First-principles data

Al2 C3 Ti4 V1 (space group R3m, No. 160)
functional: vdW-DF2
density of states within about 0.4 eV of the Fermi energy: 0.433 states/eV per atom

Ru2 W1 Zn1 (space group Fm-3m, No. 225), neutral W-site vacancy (V_{W}), 32-atom cell, from the pure elements
functional: vdW-DF3-opt1
remark: doubtful: it includes the strain energy of another functional's geometry
formation enthalpy: 3.67 eV

Pd8InAl2 (space group C2/m), (100) surface, 6.4 Å film
functional: r2SCAN+D3(BJ)
remark: doubtful: it includes the strain energy of another functional's geometry
surface formation energy: 2.15 J/m²

Cl6 Li1 Sb1 Tl2 (space group C2/m, No. 12), Ti replacing Sb (Ti_{Sb}), 1 in 4
functional: DFT (r2SCAN)
net spin magnetisation per cell: 1 Bohr magnetons
maximum atom-resolved spin moment: 0.868 Bohr magnetons

(0 0 1)-oriented cubic NaO3Cl surface, 9.9 Å film
functional: HISS
remark: doubtful: it includes the strain energy of another functional's geometry
surface formation energy: 0.14 J/m²

(1 0 0)-oriented Ag2 S1 Sn1 Te2 surface (space group Cmc2_1, No. 36), 13.2 Å film
functional: hybrid DFT (HSE06)
mean nearest-neighbour (NN) spacing: 2.598 Å
z_max − z_min of the slab's atomic positions: 11.42 Å
smallest interatomic separation: 2.504 Å

InBiTe2 (space group R3m), (11-20) surface, 8.8 Å film
functional: HISS
valence band maximum below the vacuum level: 4.88 eV

Al1 Cu1 Zn2 (space group I4/mmm, No. 139)
functional: v2-sregTM
calculated bandgap energy: 0.00 eV

HfSn3O8 (space group Cm), In substituting for Sn (site 1 of 3), 1 in 9
functional: hybrid DFT (HSE06)
substitution energy: 2.55 eV

Au3Cu (space group I4/mmm)
functional: r2SCAN+SOC
calculated bandgap energy: 0.00 eV
experimental value: Au3Cu (ordered L1_2, Pm-3m): band gap = 0 eV (metallic, no gap)

ScHfGe4 (space group Amm2)
functional: DFT (PBEsol)
cell volume per atom: 17.5 Å^3/atom

Hf5CN4 (space group C2/m), (100) surface, 18.5 Å film
functional: optB88-vdW
remark: doubtful: it includes the strain energy of another functional's geometry
surface formation energy: 2.84 J/m²

Co2 Sc3 Si3 (space group Cmcm, No. 63), Sb replacing Si (Sb_{Si}) (next to 3 Co, 5 Sc and 1 Si), 1 in 18
functional: v2-sregTM
density of states within about 0.4 eV of the Fermi energy: 0.649 states/eV per atom

Co8 Nb2 Ta1 W1 (space group P3m1, No. 156), Hf replacing Nb (Hf_{Nb}) (next to 12 Co, 1 Nb and 3 W), 1 in 6
functional: DFT (PBEsol)
substitution energy: -0.38 eV

Ba1 O6 Rh1 Te1, thin (11-20)-oriented layer, about 8 Å thick (on the ordered crystal's own axes), with S for the outermost O
functional: DFT (PBEsol)
density of states within about 0.2 eV of the Fermi energy: 0.254 states/eV per atom
spin polarization near EF: 59.78 %
maximum atom-resolved spin moment: 0.153 Bohr magnetons

(0 0 1)-oriented pyrite-type iron ditelluride surface, 15.4 Å film
functional: hybrid DFT (HSE06)
calculated minimum vertical band gap: 1.411 eV

(1 0 0)-oriented Ga1 Nb5 Sn2 surface (space group C2/c, No. 15), 10.6 Å film
functional: hybrid DFT (HSE06)
remark: doubtful: it includes the strain energy of another functional's geometry
surface formation energy: 2.15 J/m²

Ta2W5Mo (space group Pbam)
functional: DFT (r2SCAN)
lattice parameter a: 6.387 Å
unit-cell edge length b: 12.77 Å
lattice parameter c: 3.193 Å

Mn2CuAs2O8 (space group P-1)
functional: hybrid DFT (HSE06)
net magnetic moment μ: 0.85 μB per atom

ScSb5Se6Te3, sheet
functional: r2SCAN+rVV10
remark: doubtful
valence band maximum below the vacuum level: 4.89 eV

Rb2HfF6 (rubidium hexafluorohafnate) (space group P-3m1, No. 164), (11-20) facet, 6.1 Å film
functional: DFT (LDA)
calculated minimum vertical band gap: 6.609 eV

Ag1 Ca2 Pd2 (space group C2/m, No. 12)
functional: N12
density of states within about 0.4 eV of the Fermi energy: 0.361 states/eV per atom

(1 1 0)-oriented Co2 Ga3 Ni1 surface (space group P4/mmm, No. 123), 3.9 Å film
functional: hybrid DFT (HSE06)
density of states within about 0.2 eV of the Fermi energy: 0.270 states/eV per atom
spin polarization near EF: -2.31 %
maximum atom-resolved spin moment: 1.854 Bohr magnetons

Cd1 La3 O4 (space group Pm-3m, No. 221), P replacing O (P_{O}) (next to 6 La), 12.5% P
functional: r2SCAN-L
density of states within about 0.4 eV of the Fermi energy: 0.368 states/eV per atom

Co11 Pb5 (space group Pm-3m, No. 221)
functional: hybrid DFT (HSE06)
remark: doubtful: it includes the strain energy of another functional's geometry
formation enthalpy: 0.41 eV atom⁻¹

Rh7 Sn1 (space group Fm-3m, No. 225), Sb replacing Sn (Sb_{Sn}), 1 in 4
functional: r2SCAN+SOC
density of states within about 0.4 eV of the Fermi energy: 1.046 states/eV per atom

B1 Ni2 Rh1 Sc1 (space group P4/mmm, No. 123), neutral Rh-site vacancy (V_{Rh}), 30-atom cell
functional: vdW-DF3-opt1
density of states within about 0.4 eV of the Fermi energy: 0.462 states/eV per atom

Cu2 Nb1 (space group Immm, No. 71)
functional: BEEF-vdW
density of states within about 0.4 eV of the Fermi energy: 0.590 states/eV per atom

MgS2O7 (magnesium pyrosulfate) (space group P-1, No. 2), vanadium replacing S (4-fold site), 1 in 8
functional: GW (G0W0@r2SCAN)
remark: doubtful
calculated largest gap near EF: 3.689 eV

CuAgAu2In2Al2Te8 (space group C2)
functional: r2SCAN+D3(BJ)
orientationally averaged effective hole mass (harmonic average): 0.145 m_e
ΔH_mix relative to CuAuInAlTe4 (I-4) and AgAuInAlTe4 (I-4): 2.551 meV/atom

Br6 Ge1 Sc6 Si2 (space group C2/m, No. 12)
functional: r2SCAN+D3(BJ)
density of states within about 0.4 eV of the Fermi energy: 0.177 states/eV per atom
ΔH_mix relative to Sc2GeBr2 (R-3m) and Sc2SiBr2 (R-3m): 0.121 meV/atom

(0 0 1)-oriented Ge1 Mn2 surface (space group I4/mmm, No. 139), 18.4 Å film
functional: DFT (PBEsol)
density of states within about 0.2 eV of the Fermi energy: 0.971 states/eV per atom
spin polarization near EF: 26.09 %
maximum atom-resolved spin moment: 2.493 Bohr magnetons